First-principles data

According to r2SCAN meta-GGA, HfMoC$_{2}$ in R$\bar{3}$m has an E$_{f}$ of -0.52 eV per atom. At the r2SCAN+rVV10 level, Hf$_{2}$Ge in I4/mcm shows an E$_{f}$ of -0.74 eV per atom. At the r2SCAN meta-GGA level, Ti$_{2}$Al$_{3}$C$_{4}$ in P6$_{3}$/mmc shows an E$_{f}$ of -0.52 eV per atom. According to r2SCAN+U, Mn$_{2}$VO$_{5}$ in Pnma has an E$_{f}$ of -2.20 eV per atom. According to r2SCAN meta-GGA, LaGaTe$_{2}$ in Pmc2$_{1}$ has an E$_{f}$ of -1.23 eV per atom. According to r2SCAN+rVV10, Cu$_{5}$S$_{4}$ in P3m1 has an E$_{f}$ of -0.23 eV per atom. At the r2SCAN meta-GGA level, VSbO$_{4}$ in Pnna shows an E$_{f}$ of -2.06 eV per atom. According to r2SCAN meta-GGA, Ca$_{3}$Zr$_{2}$O$_{7}$ in Cmcm has an E$_{f}$ of -3.48 eV per atom. At the r2SCAN+rVV10 level, Ba$_{2}$LaInSe$_{5}$ in Cmc2$_{1}$ shows an E$_{f}$ of -1.95 eV per atom. According to r2SCAN meta-GGA, Ti$_{4}$CH$_{3}$ in R$\bar{3}$m has an E$_{f}$ of -0.56 eV per atom. At the r2SCAN meta-GGA level, LaAg$_{2}$Al$_{2}$ in P4/nmm shows an E$_{f}$ of -0.38 eV per atom. According to r2SCAN meta-GGA, Tb$_{2}$Zr$_{2}$O$_{7}$ in Fd$\bar{3}$m has an E$_{f}$ of -3.80 eV per atom.